the reaction Ni(CH2CHCH2)(Cp)* → Ni(Cp)* + CH2CHCH2* on Ni-terminated δ-Ni2Si(100) (axes b < a < c) precovered with 13.4 Si per nm², 1.05 nm² cell by RPBE//rev-vdW-DF2 (remark: the surface itself rearranges; it binds differently on the clean surface; the clean surface's value is doubtful; the top lies below the separated reactants or products) -> energy of the transition state less that on the clean surface, both relative to the gas 0.10 eV
reaction HI* → H* + I* on Mo(110) precovered with 1.7 PhEt per nm², 1.75 nm² cell, PhEt: ethylbenzene by RPBE//rev-vdW-DF2 (remark: the search may have missed a lower arrangement of the layer; the clean surface was searched harder than the layer; the saddle is mainly another motion than the bond's breaking; the clean surface's cell may differ in width; the clean surface's value is doubtful) -> energy of the transition state less that on the clean surface, both relative to the gas 0.29 eV